PET-OMat-S (machine-learned potential) run on TiNi2Si6 (P-3m1) finished: C44 = 75.19 GPa, Hill-averaged Poisson ratio = 0.298, longitudinal sound speed in the polycrystalline material = 6.971 km s⁻¹, S-wave velocity of the polycrystalline material = 3.740 km s⁻¹, θD from elastic constants = 511.4 K
MACE-MPA-0 (machine-learned potential) run on tetragonal ordered Sr0.75Ca0.25S (P4/mmm) finished: C44 = 28.49 GPa, Hill-averaged Poisson ratio = 0.226, longitudinal sound speed in the polycrystalline material = 5.384 km s⁻¹, S-wave velocity of the polycrystalline material = 3.206 km s⁻¹, θD from elastic constants = 353.2 K
PET-MAD-S 1.6 (machine-learned potential) run on hexagonal Ba-Ca-Pd compound BaCa3Pd (P6_3/mmc) finished: C44 = 10.05 GPa, Hill-averaged Poisson ratio = 0.258, longitudinal sound speed in the polycrystalline material = 3.225 km s⁻¹, S-wave velocity of the polycrystalline material = 1.841 km s⁻¹, θD from elastic constants = 178.4 K
PET-OMat-S (machine-learned potential) run on Ba2IrZn6 (P-3m1) (remark: doubtful: it relaxed to a cell whose proportions differ from the given one's by over 8%) finished: C44 = 16.79 GPa, highest Gamma-point phonon wavenumber of the calculated cell = 205.8 cm⁻¹, Hill-averaged Poisson ratio = 0.301, longitudinal sound speed in the polycrystalline material = 2.828 km s⁻¹, S-wave velocity of the polycrystalline material = 1.509 km s⁻¹, θD from elastic constants = 173.1 K
PET-OMat-S (machine-learned potential) run on SrAuAg2 (R3m) finished: C44 = 15.10 GPa, Hill-averaged Poisson ratio = 0.318, longitudinal sound speed in the polycrystalline material = 2.830 km s⁻¹, S-wave velocity of the polycrystalline material = 1.463 km s⁻¹, θD from elastic constants = 166.4 K
DFT (PBEsol) run on tetragonal cesium silver oxide CsAgO (I4/mmm) finished: C44 = 5.39 GPa, Hill-averaged Poisson ratio = 0.336, longitudinal sound speed in the polycrystalline material = 2.597 km s⁻¹, S-wave velocity of the polycrystalline material = 1.290 km s⁻¹, θD from elastic constants = 145.0 K
SevenNet-0 (machine-learned potential) run on tetragonal Ag2BaBSe4 (I-42m) finished: C44 = 10.46 GPa, Hill-averaged Poisson ratio = 0.373, longitudinal sound speed in the polycrystalline material = 3.104 km s⁻¹, S-wave velocity of the polycrystalline material = 1.399 km s⁻¹, θD from elastic constants = 160.5 K
DFT (PBEsol) run on tetragonal ordered Cs0.5Rb0.5HCl2 (I422) finished: C44 = 5.37 GPa, Hill-averaged Poisson ratio = 0.310, longitudinal sound speed in the polycrystalline material = 2.798 km s⁻¹, S-wave velocity of the polycrystalline material = 1.469 km s⁻¹, θD from elastic constants = 161.9 K
EAM (force field) run on tetragonal Ta-Au compound Ta8Au (I4/mmm) finished: C44 = 75.63 GPa, Hill-averaged Poisson ratio = 0.345, longitudinal sound speed in the polycrystalline material = 3.936 km s⁻¹, S-wave velocity of the polycrystalline material = 1.912 km s⁻¹, θD from elastic constants = 243.2 K
DFT (r2SCAN) run on tetragonal manganese iron boride Mn2FeB2 (P4/mbm) (remark: doubtful) finished: C44 = 208.0 GPa, Hill-averaged Poisson ratio = 0.204, longitudinal sound speed in the polycrystalline material = 7.989 km s⁻¹, S-wave velocity of the polycrystalline material = 4.872 km s⁻¹, θD from elastic constants = 772.3 K
PET-OMAD-S (machine-learned potential) run on trigonal ordered Ba0.5Sr0.5CuSi (P-3m1) finished: C44 = 26.20 GPa, Hill-averaged Poisson ratio = 0.323, longitudinal sound speed in the polycrystalline material = 4.158 km s⁻¹, S-wave velocity of the polycrystalline material = 2.126 km s⁻¹, θD from elastic constants = 248.8 K
MACE-MPA-0 (machine-learned potential) run on hexagonal La-Co-Al-Sn compound La3CoAl3Sn2 (P-62m) finished: C44 = 57.17 GPa, Hill-averaged Poisson ratio = 0.265, longitudinal sound speed in the polycrystalline material = 4.135 km s⁻¹, S-wave velocity of the polycrystalline material = 2.340 km s⁻¹, θD from elastic constants = 267.6 K
DFT (PBEsol) run on cubic Mg-Sc-Rh-Zn compound MgScRhZn (F-43m) finished: C44 = 55.72 GPa, Hill-averaged Poisson ratio = 0.340, longitudinal sound speed in the polycrystalline material = 5.035 km s⁻¹, S-wave velocity of the polycrystalline material = 2.479 km s⁻¹, θD from elastic constants = 327.2 K
EAM (force field) run on Ni7Al (I4/mmm) finished: C44 = 126.2 GPa, Hill-averaged Poisson ratio = 0.317, longitudinal sound speed in the polycrystalline material = 5.759 km s⁻¹, S-wave velocity of the polycrystalline material = 2.979 km s⁻¹, θD from elastic constants = 447.1 K
PET-OMat-S (machine-learned potential) run on hexagonal ordered Ba0.5Ca0.5As (P-62m) finished: C44 = 18.63 GPa, highest Gamma-point phonon wavenumber of the calculated cell = 240.4 cm⁻¹, ΔE_mix vs. P-62m CaAs and P-62m BaAs = 28.65 meV/atom, Hill-averaged Poisson ratio = 0.290, longitudinal sound speed in the polycrystalline material = 3.828 km s⁻¹, S-wave velocity of the polycrystalline material = 2.083 km s⁻¹
MACE-MPA-0 (machine-learned potential) run on trigonal strontium niobium oxide SrNb2O6 (P-31m) finished: C44 = 29.47 GPa, highest Gamma-point phonon wavenumber of the calculated cell = 709.9 cm⁻¹, Hill-averaged Poisson ratio = 0.322, longitudinal sound speed in the polycrystalline material = 5.681 km s⁻¹, S-wave velocity of the polycrystalline material = 2.911 km s⁻¹, θD from elastic constants = 393.2 K
DFT (r2SCAN) run on rhombohedral Ti3Si5C8 (R3m) (remark: doubtful: the cell is unstable against strain in DFT) finished: C44 = 25.75 GPa, Hill-averaged Poisson ratio = 0.331
DFT (PBEsol) run on cubic Mg-Rh-Pd-Zn compound MgRhPdZn (F-43m) finished: C44 = 90.39 GPa, Hill-averaged Poisson ratio = 0.301, longitudinal sound speed in the polycrystalline material = 5.218 km s⁻¹, S-wave velocity of the polycrystalline material = 2.783 km s⁻¹, θD from elastic constants = 383.8 K
EAM (force field) run on rhombohedral ordered W0.625Mo0.375 (R32) finished: C44 = 147.5 GPa, Hill-averaged Poisson ratio = 0.302, longitudinal sound speed in the polycrystalline material = 5.457 km s⁻¹, S-wave velocity of the polycrystalline material = 2.905 km s⁻¹, θD from elastic constants = 378.7 K
PET-MAD-S 1.6+D3(BJ) (machine-learned potential) run on rhombohedral La2SeF2Cl2 (R-3m) finished: C44 = 19.28 GPa, Hill-averaged Poisson ratio = 0.275
PET-OMat-S (machine-learned potential) run on Sc6Zr2Ag (P-62m) finished: C44 = 30.35 GPa, Hill-averaged Poisson ratio = 0.317, longitudinal sound speed in the polycrystalline material = 4.726 km s⁻¹, S-wave velocity of the polycrystalline material = 2.448 km s⁻¹, θD from elastic constants = 285.7 K
PET-OMAD-S (machine-learned potential) run on ScHf2Zr4 (R-3m) finished: C44 = 27.42 GPa, Hill-averaged Poisson ratio = 0.335, longitudinal sound speed in the polycrystalline material = 3.901 km s⁻¹, S-wave velocity of the polycrystalline material = 1.945 km s⁻¹, θD from elastic constants = 230.6 K
PET-OMat-S (machine-learned potential) run on hexagonal tantalum molybdenum chromium nitride Ta2MoCrN4 (P-6m2) finished: C44 = 199.6 GPa, Hill-averaged Poisson ratio = 0.245, longitudinal sound speed in the polycrystalline material = 6.819 km s⁻¹, S-wave velocity of the polycrystalline material = 3.961 km s⁻¹, θD from elastic constants = 606.7 K
MACE-MPA-0 (machine-learned potential) run on tetragonal Ag-Cu compound AgCu5 (P4/mmm) finished: C44 = 69.43 GPa, Hill-averaged Poisson ratio = 0.345, longitudinal sound speed in the polycrystalline material = 4.403 km s⁻¹, S-wave velocity of the polycrystalline material = 2.139 km s⁻¹, θD from elastic constants = 303.8 K
PET-MAD-S 1.6 (machine-learned potential) run on MgSc3Ir2 (P4/mmm) finished: C44 = 54.84 GPa, Hill-averaged Poisson ratio = 0.309, longitudinal sound speed in the polycrystalline material = 3.837 km s⁻¹, S-wave velocity of the polycrystalline material = 2.018 km s⁻¹, θD from elastic constants = 250.7 K
SevenNet-0 (machine-learned potential) run on trigonal zirconium tantalum aluminum carbide Zr3Ta2AlC2 (P3m1) finished: C44 = 40.79 GPa, Hill-averaged Poisson ratio = 0.338, longitudinal sound speed in the polycrystalline material = 4.814 km s⁻¹, S-wave velocity of the polycrystalline material = 2.380 km s⁻¹, θD from elastic constants = 309.2 K
EAM (force field) run on rhombohedral Fe-Co compound Fe5Co2 (R-3m) finished: C44 = 63.68 GPa, Hill-averaged Poisson ratio = 0.320, longitudinal sound speed in the polycrystalline material = 5.854 km s⁻¹, S-wave velocity of the polycrystalline material = 3.010 km s⁻¹, θD from elastic constants = 444.4 K
MACE-MPA-0+D3(BJ) (machine-learned potential) run on Nb2Ir2GaSb (I-42d) finished: C44 = 67.12 GPa, highest Gamma-point phonon wavenumber of the calculated cell = 217.1 cm⁻¹, Hill-averaged Poisson ratio = 0.341, longitudinal sound speed in the polycrystalline material = 4.951 km s⁻¹, S-wave velocity of the polycrystalline material = 2.435 km s⁻¹, θD from elastic constants = 304.8 K
PET-MAD-S 1.6 (machine-learned potential) run on tetragonal titanium niobium silicide TiNb2Si2 (P4/mbm) finished: C44 = 113.0 GPa, Hill-averaged Poisson ratio = 0.216, longitudinal sound speed in the polycrystalline material = 7.067 km s⁻¹, S-wave velocity of the polycrystalline material = 4.253 km s⁻¹, θD from elastic constants = 560.5 K
SevenNet-0+D3(BJ) (machine-learned potential) run on tetragonal ordered Zn0.8Cd0.2S0.8Se0.2 (I-4) finished: C44 = 34.72 GPa, highest Gamma-point phonon wavenumber of the calculated cell = 290.9 cm⁻¹, ΔE_mix vs. I-4 Cd5S4Se and I-4 Zn5S4Se = 5.119 meV/atom, Hill-averaged Poisson ratio = 0.343, longitudinal sound speed in the polycrystalline material = 4.750 km s⁻¹, S-wave velocity of the polycrystalline material = 2.321 km s⁻¹
MACE-MPA-0 (machine-learned potential) run on tetragonal Ta-Ru compound Ta8Ru (I4/mmm) finished: C44 = 60.01 GPa, Hill-averaged Poisson ratio = 0.373, longitudinal sound speed in the polycrystalline material = 4.467 km s⁻¹, S-wave velocity of the polycrystalline material = 2.011 km s⁻¹, θD from elastic constants = 259.1 K
MACE-MPA-0 (machine-learned potential) run on orthorhombic Fe-Pt-Mn compound FePt2Mn (Cmmm) finished: C44 = 115.8 GPa, Hill-averaged Poisson ratio = 0.327, longitudinal sound speed in the polycrystalline material = 4.589 km s⁻¹, S-wave velocity of the polycrystalline material = 2.329 km s⁻¹, θD from elastic constants = 319.8 K